DFT results

crystal & symmetry & system & theory & efficiency of a flat lens's zone at 1000 nm [%] \\
\hline
SrMo5O8 & P21/c & gap: HSE06, wavelength: 1000, pitch: 450, height: 499 & Meep, on r²SCAN with the gap of HSE06 & 11.2 \\